Calculated properties

Compound, Symmetry, Case, Theory, Result
SrGeS2, P4/mmm, -, PET-OMat-S (machine-learned potential), elastic constant C44 20.34 GPa; Poisson's ratio (Hill average) 0.254; longitudinal speed of sound in a polycrystal 5.017 km/s; transverse speed of sound in a polycrystal 2.881 km/s; elastic Debye temperature 328.3 K
Mo4Rh8Co3Ru, Cm, -, r2SCAN+rVV10, calculated band gap 0.00 eV
Cd7S5SeTe, R3m, at 4.5 GPa, PBEsol, density of states within about 0.4 eV of the Fermi level 0.131 states/eV per atom
Y2ScIrIn3Sn2, Amm2, -, HSE06, volume 23.3 Å³ per atom